Ba6HfO8 in Fm-3m by WC (remark: doubtful: it includes the strain energy of another functional's geometry) → enthalpy of formation -2.96 eV atom⁻¹